PBEsol run on W2Tc5Ge2 in I4/mmm finished: modulus of rigidity (G) = 106 GPa, elastic modulus = 282 GPa
r2SCAN run on ScIn3S6 in R3 finished: modulus of rigidity (G) = 30 GPa, elastic modulus = 80 GPa
r2SCAN run on IrBO3 in R-3c, no. 167 finished: modulus of rigidity (G) = 110 GPa, elastic modulus = 287 GPa
PBEsol run on BiGa4Cu2 in I4/mmm, no. 139 finished: modulus of rigidity (G) = 16 GPa, elastic modulus = 44 GPa
PBEsol run on monoclinic CoGe in C2/m finished: modulus of rigidity (G) = 93 GPa, elastic modulus = 237 GPa
r2SCAN run on Cs2GeSi in I-4c2 finished: modulus of rigidity (G) = 8 GPa, elastic modulus = 21 GPa
r2SCAN+rVV10 run on Ta2Si2P5 in R3m, no. 160 finished: modulus of rigidity (G) = 44 GPa, elastic modulus = 106 GPa
r2SCAN+U run on TiPt2O6 in P21212, no. 18 finished: modulus of rigidity (G) = 102 GPa, elastic modulus = 267 GPa
r2SCAN+rVV10 run on CdHgLi2Rb2S4 in P-4m2, no. 115 finished: modulus of rigidity (G) = 16 GPa, elastic modulus = 41 GPa
r2SCAN run on Na3BaTa4O12 in Im-3 finished: modulus of rigidity (G) = 115 GPa, elastic modulus = 271 GPa
r2SCAN run on Ti2HfMg2C2O3 in R-3m, no. 166 finished: modulus of rigidity (G) = 133 GPa, elastic modulus = 327 GPa
r2SCAN+rVV10 run on GaSbS in Pbam, no. 55 finished: modulus of rigidity (G) = 14 GPa, elastic modulus = 36 GPa
r2SCAN run on TiHfPb2O6 in R3, no. 146 finished: modulus of rigidity (G) = 23 GPa, elastic modulus = 56 GPa
r2SCAN run on MnP-type NiSi in Pnma finished: modulus of rigidity (G) = 93 GPa, elastic modulus = 239 GPa [observed: NiSi (Pnma): Young's modulus = 132 GPa (average in polycrystalline thin film)]
r2SCAN+rVV10 run on IrRhY2Te2 in I-42d, no. 122 finished: modulus of rigidity (G) = 53 GPa, elastic modulus = 138 GPa
r2SCAN+rVV10 run on ZnB2S4 in I-4, no. 82 finished: modulus of rigidity (G) = 55 GPa, elastic modulus = 138 GPa
r2SCAN+D4 run on NbGaSi in Cmcm finished: modulus of rigidity (G) = 116 GPa, elastic modulus = 281 GPa
r2SCAN run on Ga4NbO8 in C2/m finished: modulus of rigidity (G) = 74 GPa, elastic modulus = 192 GPa
r2SCAN+rVV10 run on Be3SiS5 in C2221, no. 20 finished: modulus of rigidity (G) = 56 GPa, elastic modulus = 136 GPa
r2SCAN run on PtCoNaO4 in Pmmn, no. 59 finished: modulus of rigidity (G) = 43 GPa, elastic modulus = 112 GPa
r2SCAN+U run on Cu2Ta4O11 in P21/c finished: modulus of rigidity (G) = 49 GPa, elastic modulus = 135 GPa
r2SCAN run on GaMg2SbN4 in Pmn21, no. 31 finished: modulus of rigidity (G) = 75 GPa, elastic modulus = 191 GPa
r2SCAN+rVV10 run on GeS2 in P42/nmc, no. 137 finished: modulus of rigidity (G) = 19 GPa, elastic modulus = 49 GPa [observed: GeS2 (amorphous): shear modulus = 6.06 GPa (glass, listed for glass transition range), Young's modulus = 20 GPa]
r2SCAN run on W2TaNaSi6N12 in P-62m, no. 189 finished: modulus of rigidity (G) = 63 GPa, elastic modulus = 160 GPa